Simulation summary

crystal	symmetry	method	result
Cd3Sb2	P-3m1	PBEsol	elastic stiffness c33 80.41 GPa; elastic stiffness c44 15.87 GPa; isotropically averaged Drude plasma energy 4.463 eV; intraband plasma energy for polarisation parallel to the basal plane 4.736 eV; unscreened plasma frequency along c 3.859 eV; ρ × λ (directional average) 20.00 10⁻¹⁶ Ω m²
V3InC2	P63/mmc	PBEsol	elastic stiffness c33 343.2 GPa; elastic stiffness c44 131.4 GPa; Poisson's ratio νH in the Hill approximation 0.222; vL (polycrystal) 7.340 km/s; vt (polycrystal) 4.386 km/s; ΘD (elastic) 639.8 K
SrScIn	P4/nmm	PBEsol	elastic stiffness c33 53.74 GPa; elastic stiffness c44 17.70 GPa; isotropically averaged Drude plasma energy 1.545 eV; intraband plasma energy for polarisation parallel to the basal plane 1.556 eV; unscreened plasma frequency along c 1.522 eV; ρ × λ (directional average) 53.80 10⁻¹⁶ Ω m²
Ca3Mg2Cu2As4	P-3m1	PBEsol	elastic stiffness c33 87.31 GPa; elastic stiffness c44 41.26 GPa; Poisson's ratio νH in the Hill approximation 0.217; vL (polycrystal) 5.276 km/s; vt (polycrystal) 3.172 km/s; ΘD (elastic) 379.4 K